First-principles data

* threefold-coordinated F adjacent to Ti in polar HfO2 at Δμ(O) = −4.5 eV: HSE06 (remark: Fermi level 2 eV below the conduction edge) formation energy -1.45 eV